{"compound": "a free-standing (001) film of 8 cation layers cut from polar orthorhombic (Pca21) ZrO2", "system": "polar axis c, 1×2 cell, with 1 × (O²⁻ added on the positive face and O²⁻ taken off on the negative face) per 53 Å² cell", "method": "r²SCAN+rVV10", "remark": "not checked against measurements", "in-plane polar displacement of cations relative to anions at the film centre (magnitude) [Å]": 0.009}